Calculated properties

* amorphous InGaZnO4, Zn atom (bonded to 5 O at 1.92 to 2.49 Å), defect-free, quenched sample 3: r²SCAN with semicore states (remark: such values missed their lab check; a learned potential made the glass) quadrupole coupling C_Q of ⁶⁷Zn -14.6 MHz